We ran DD-PBE0 on HSE06 geometries on the Ca-Li pair (Ca_Ga–Li_i) in β-Ga2O3 (charge +1, spin 1/2, on the Ga site with 6 O at a mean 2.00 Å, about C1 symmetry, nucleus: Ga with 4 O at 1.80 to 1.91 Å, 1.91 Å from the atom with the most spin) and found that its quadrupole coupling eQVzz/h of ⁶⁹Ga is 36.9 MHz and its net spin on the atom (in its Voronoi cell) is -0.005 electrons.

When Mo in an interstitial position (Mo_i) in wurtzite GaN (space group P63mc) (charge +1, spin 1/2, about C3v symmetry, nucleus: Ga with 4 N at 1.93 to 1.96 Å, 3.85 Å from the atom with the most spin, mean of 3 alike) is calculated with DD-PBE0 on HSE06 geometries, the quadrupole coupling eQVzz/h of ⁶⁹Ga is 6.69 MHz and the net spin on the atom (in its Voronoi cell) is 0.002 electrons.